{"formula": "MoRu2", "sg": "I4/mmm", "xc": "PBEsol", "calculated band gap [eV]": 0.00}
{"formula": "chalcopyrite magnesium silicon arsenide", "sg": "I-42d", "xc": "r2SCAN", "lowest optical phonon at the zone centre (negative if imaginary) [cm⁻¹]": 85.97, "mean lattice thermal conductivity at 300 K [W/(m K)]": 21.48, "lattice thermal conductivity across the c axis at 300 K [W/(m K)]": 21.36, "lattice thermal conductivity along the c axis at 300 K [W/(m K)]": 21.72, "mean lattice thermal conductivity at 300 K with a single isotope of each element [W/(m K)]": 21.73}
{"formula": "WHfNbO6", "sg": "P312", "xc": "PET-OMat-S (machine-learned potential)", "bulk modulus [GPa]": 183}
{"formula": "MoCuAl", "sg": "Fmmm", "case": "on the lattice of RuCuAl", "xc": "HSEsol", "density of states within about 0.2 eV of the Fermi level [states/eV per atom]": 0.318}
{"formula": "Ca2IrH5", "sg": "I4mm", "xc": "PBEsol", "remark": "doubtful", "static dielectric constant": 13.7}
{"formula": "Ni6In5Sn", "sg": "R32", "xc": "PET-OMAD-S (machine-learned potential)", "remark": "without LO-TO splitting", "highest zone-center phonon [cm⁻¹]": 232}
{"formula": "zinc oxide (ZnO)", "sg": "F-43m", "case": "+2.4% uniaxial strain along [001]", "xc": "QSGW", "calculated smallest direct gap [eV]": 3.799, "lab value": "unstrained ZnO (zinc blende, F-43m): band gap = 3.27 eV"}
{"formula": "Mg6La4LiAg", "sg": "Fmm2", "xc": "SevenNet-l3i5 (machine-learned potential)", "volume [Å³ per atom]": 27.6}
{"formula": "Ti3Cu4Sn2", "sg": "P-62m", "xc": "HSE06", "density of states within about 0.2 eV of the Fermi level [states/eV per atom]": 0.398}
{"formula": "Ti4GaO2S", "sg": "P-6m2", "xc": "AM05", "volume [Å³ per atom]": 12.1}
{"formula": "L21 HfCo2Ga", "xc": "r2SCAN", "volume [Å³ per atom]": 13.4}
{"formula": "β-Cu2HgI4", "sg": "I-42m", "case": "+1.5% uniaxial strain along [001]", "xc": "PBEsol", "remark": "without LO-TO splitting", "highest zone-center phonon [cm⁻¹]": 151}
{"formula": "SnC2N2Se2", "sg": "P-1", "case": "on the lattice of SnC2N2S2", "xc": "rVV10", "lowest optical phonon at the zone centre (negative if imaginary) [cm⁻¹]": 39.62}
{"formula": "Li5PS", "sg": "P4/mmm", "case": "+0.8% uniaxial strain along [001]", "xc": "vdW-DF-cx", "energy relative to the unstrained cell [meV/atom]": 0.129, "uniaxial stress, positive in tension [GPa]": 0.467}
{"formula": "silicon tetrabromide (SiBr4)", "sg": "I-42m", "case": "at 2 GPa", "xc": "r2SCAN+D3(BJ)", "remark": "without LO-TO splitting", "highest zone-center phonon [cm⁻¹]": 479}
{"formula": "MgHgSn2As3P", "sg": "P1", "xc": "SCAN", "remark": "doubtful: it includes the strain energy of another functional's geometry", "formation energy [eV per atom]": -0.18}
{"formula": "monoclinic gallium(III) selenide", "case": "+4.5% biaxial strain in the (010) plane, other dimensions held", "xc": "PBEsol", "lowest optical phonon at the zone centre (negative if imaginary) [cm⁻¹]": 48.17}
{"formula": "ordered BeS0.2Te0.8", "sg": "Imm2", "xc": "SCAN+rVV10", "volume [Å³ per atom]": 20.6}
{"formula": "Y6Al2C", "sg": "Fm-3m", "xc": "WC", "density of states within about 0.2 eV of the Fermi level [states/eV per atom]": 0.672}
{"formula": "MgZn5O6", "sg": "P31m", "xc": "rigid-ion Morse (force field)", "bulk modulus [GPa]": 145}
{"formula": "1T-hafnium diselenide", "sg": "P-3m1", "case": "-3.6% biaxial strain in the (0001) plane", "xc": "rVV10", "lowest optical phonon at the zone centre (negative if imaginary) [cm⁻¹]": 92.01}
{"formula": "NiAlP", "sg": "F-43m", "xc": "PET-OMat-S (machine-learned potential)", "formation energy [eV per atom]": -0.52}
{"formula": "Cs3Au2Cl", "sg": "Immm", "xc": "PBEsol", "static dielectric constant": 6.6}
{"formula": "InGa4PAs4", "sg": "R3m", "case": "at 2 GPa", "xc": "GW (G0W0@HSE06)", "calculated smallest direct gap [eV]": 1.424}